r2SCAN-L predicts that BaMoSbO6 [P312] has a density of states within about 0.2 eV of the Fermi energy of 0.298 states/eV per atom. r2SCAN predicts that CaAu6Zn6 [C2/m] has a unit-cell parameter a of 10.38 Å, a b of 9.305 Å and a cell parameter along the c axis of 5.176 Å. SevenNet-l3i5 (machine-learned potential) predicts that tetragonal NiPt3Fe2 [P4/mmm, No. 123] has a formation energy from the elements of -0.14 eV per atom. PBEsol+SOC gives a 2D form of monoclinic VMoSeTe3 [C2/m, No. 12] (1L) a density of states within about 0.2 eV of the Fermi energy of 0.608 states/eV per atom, a largest local magnetic moment (spin contribution) of 0.736 Bohr magnetons and a maximum magnitude of the site-projected orbital moment of 0.019 Bohr magnetons. WC predicts that an As_Si center in trigonal Al3FeLa3Si2 [P31m, No. 157] (1 of 6 replaced) (remark: doubtful: it includes the strain energy of another functional's geometry) has a ΔE_sub of -1.16 eV. HSE03 gives the tetragonal Al3Cu2Ni(1 1 0) surface [P4/mmm, No. 123] (film 10.4 angstroms in thickness) a theoretical band gap of 0.00 eV. PET-OMAD-S (machine-learned potential) gives monoclinic Cu4PtIr3 [C2/m, No. 12] a bulk modulus of 236 GPa. r2SCAN gives tetragonal CoRuZrSc [P4mm, No. 99] (remark: doubtful) a largest local magnetic moment (spin contribution) of 1.160 Bohr magnetons. TM gives a Pb_Zr center (15-fold site) in orthorhombic AlZr3S [Cmcm, No. 63] (1 of 18 replaced) (remark: doubtful: it includes the strain energy of another functional's geometry) a ΔE_sub of 2.18 eV. r2SCAN predicts that the triclinic Ga2Rh4Mg5(0 0 1) surface [P-1, No. 2] (film 7.5 angstroms in thickness) has an electron work function of 3.90 eV. r2SCAN predicts that Ta3V7Ge6 [P-62m] has a unit-cell parameter a of 7.389 Å and a cell parameter along the c axis of 4.949 Å. LDA gives the monoclinic SnAgYTe3(0 0 1) surface [P2_1/m, No. 11] (film 9.4 angstroms in thickness) (remark: doubtful: it includes the strain energy of another functional's geometry) an E_surf of 0.45 J/m2. r2SCAN gives the tetragonal UNCl(1 0 0) surface [P4/nmm, No. 129] (film 7.6 angstroms in thickness) a magnetic moment of 0.67 Bohr magnetons per atom. r2SCAN predicts that tetragonal AlPt2Pd [P4/mmm, No. 123] has an aggregate shear-wave velocity V_S of 2.336 km s⁻¹ and a Debye temperature Θ_D from the average sound velocity of 319.1 K. rSCAN gives monoclinic Si4GeCSn2 [Pm, No. 6] a density of states within about 0.4 eV of the Fermi energy of 0.114 states/eV per atom. HSE12s predicts that a neutral Nb_Sn center (10-fold site) in orthorhombic Sn5Nb [Pmma, No. 51] (24-atom host supercell) has a density of states within about 0.4 eV of the Fermi energy of 0.393 states/eV per atom.